Calculated properties

RbTl2InBr4 [P2/m], Pb substituting for Tl (site 1 of 2), 1 in 8 by GGA-PBEsol -> computed maximum gap around the Fermi energy 1.538 eV, computed gap between the highest occupied and lowest unoccupied levels 0.000 eV
KPbF2Br [Cmcm] by PET-MAD-S 1.6 (machine-learned potential) -> Hill-averaged shear modulus GH 9.60 GPa, Hill Young's modulus EH 25.66 GPa, Poisson's ratio (Voigt–Reuss–Hill average) 0.336, longitudinal acoustic velocity (polycrystalline average) 2.712 km/s, isotropic aggregate VS 1.347 km/s, Debye temperature ΘD from the average sound velocity 158.6 K
niobium cobalt silicide Nb2CoSi2 [C2/m], iron substitutional on cobalt, on 1 of 6 sublattice sites by GGA-PBEsol -> mean density of states in a window of roughly ±0.4 eV centred on EF 0.574 states/eV per atom
V5WRu4 intermetallic [P4/mmm] by BEEF-vdW -> computed bandgap 0.00 eV
gold indium tin antimonide AuIn2Sn2Sb [R-3m] by r2SCAN+SOC -> E_form 0.00 eV atom⁻¹
Bi2Se2ClI [P3m1], Te substituting for I, 1 in 4 by r2SCAN+D3(BJ) -> cell parameter a 4.150 Å, length of lattice vector c 12.90 Å, mean dopant–neighbour distance over the 3 closest atoms 3.095 Å, relative change in mean atomic volume -0.574 %
tungsten cobalt germanide WCoGe [P-62m], (10-10) face, film 5.2 angstroms in thickness by PBEsol+DMFT -> maximum PM-phase persistent d-shell moment 0.813 μ_B, largest instantaneous d-electron local moment 1.569 μ_B, quasi-particle mass in units of the bare band mass 1.863
Cd6SnO8 [Fm-3m], neutral O interstitial, 30-atom cell by MS0 -> total spin moment ms of the cell 0.000 μ_B, largest local spin magnetic moment μ_spin 0.000 μ_B
CdZn4Se4Te(11-20) slab [R3m], film 8.2 angstroms in thickness by SOGGA -> computed smallest valence-to-conduction band gap at the same k-point 1.557 eV
Y3RhPd2Ga3 [P-62m] by HSE -> computed bandgap 0.00 eV
Na2Ga2SSe3 [C2], neutral gallium vacancy, pure-element reservoirs, 48-atom supercell by PET-OMat-S+D3(BJ) (machine-learned potential) -> ΔEf 3.22 eV
AuCu4Mg4 [I4/mmm] by r²SCAN -> E_form -0.11 eV atom⁻¹
SbVO4 [I41md], neutral V-on-Sb antisite, 24-atom cell by r²SCAN -> total spin moment ms of the cell 8 μ_B, largest local spin magnetic moment μ_spin 1.551 μ_B
Sn6Ge5Si [P3m1], neutral tin vacancy (site 6 of 6), periodic cell with 36 atoms by r²SCAN -> mean density of states in a window of roughly ±0.4 eV centred on EF 0.192 states/eV per atom
Cu2HgSiSe2Te2 [Fmm2], antimony substitutional on mercury, on 1 of 4 sublattice sites by WC (remark: doubtful: it includes the strain energy of another functional's geometry) -> substitutional energy 1.05 eV
CoSb2-type iridium pernitride by r²SCAN -> E_form 0.29 eV atom⁻¹